formula & space group & method & remark & formation energy from the elements [eV atom⁻¹] \\
\hline
orthorhombic ordered V$_2$NbMo$_{0.5}$W$_{0.5}$Te$_8$ & Amm2 & rVV10 & - & -0.23 \\
rhombohedral Ga$_2$Ag$_2$Ca$_2$Ba & R-3m & rSCAN & doubtful: it includes the strain energy of another functional's geometry & -0.35 \\
tetragonal Cu$_3$AgMo$_2$Ta$_2$ & P4mm & LDA & doubtful: it includes the strain energy of another functional's geometry & 0.23 \\
hexagonal BiLiCa & P6$_3$/mmc & r2SCAN & - & -0.94 \\